DFT results

HSE06 predicts that tetragonal LaYCu$_{2}$O$_{2}$Te$_{2}$ [P4mm, #99] has a calculated largest eigenvalue gap in the neighborhood of the Fermi level of 1.998 eV and a calculated highest occupied to lowest unoccupied eigenvalue gap of 1.998 eV.

Measurements on undoped Pb3O4 (red lead, P42/mbc) find a band gap of 2.14 eV. HSE06 predicts that Ir substituting for Pb (6-fold site) in Pb3O4 [P42/mbc] (1 in 12) has a calculated largest eigenvalue gap in the neighborhood of the Fermi level of 1.264 eV, a calculated highest occupied to lowest unoccupied eigenvalue gap of 1.264 eV, a net magnetic moment of the simulation cell (spin only) of 1 μ_B and a largest local magnetic moment (spin contribution) of 0.564 μ_B.